When a single Ru adatom on one pseudomorphic layer of Pd grown on Cu(100) is calculated with GGA-PBEsol (remark: the same calculation in r2SCAN+rVV10 missed its lab check on metal adatoms; the adatom is metastable, as it's lower once it enters or rearranges the surface; the adatom is partly embedded, or the surface buckles under it; the added element's arrangement is assumed), the E_ads (vs. isolated atom, negative = bound) is -4.864 eV.
We ran HSE on tantalum at an interstitial site in diamond cubic Si (spin-polarized, total moment 2 μB at charge state +1 and 1 μB at charge state 0) (remark: the spin is unsure; such barriers missed their lab check, and real ones can be far lower) and found that its Marcus barrier for conduction-band electron capture by the +1 charge state is 0.56 eV and its activation barrier for capture of a hole at charge 0, Marcus model is 0.92 eV.